First-principles data

VASP (PBE) predicts that Ag on Ag(100) at +2% strain, at 270 K and 0.001 ML/s has a descent barrier of 0.600 eV, a log10 of the islands per cm² of 11.70, a seed left bare at 1 ML of 27.7 % and an atoms swapped into the seed of 0.0 %.
PBE predicts that Al on Al(100) at −2% strain, at 290 K and 3 ML/s has a descent barrier of 0.563 eV.